Computed values

3C-carborundum, antimony atom occupying a carbon lattice site (Sb(C)), N_defect = 1e20 cm^-3, charge state +1, free-carrier scattering omitted; PBEsol (partly with r2SCAN force constants) + T-matrix and Boltzmann transport (remark: the same calculation in r2SCAN missed its lab check on dopants that give free carriers; the defect's scattering is probably a little low); mean phonon-defect scattering rate (2 THz): 2.3 ns⁻¹; mean phonon-defect scattering rate (3 THz): 44 ns⁻¹; mean phonon-defect scattering rate (4 THz): 680 ns⁻¹; mean phonon-defect scattering rate (6 THz): 69 ns⁻¹; mean phonon-defect scattering rate (8 THz): 130 ns⁻¹; mean phonon-defect scattering rate (12 THz): 110 ns⁻¹